Computed values

DFT-r2SCAN run on Zn₃NCl₂I [Pm, no. 6] finished: theoretical minimum direct energy gap = 1.904 eV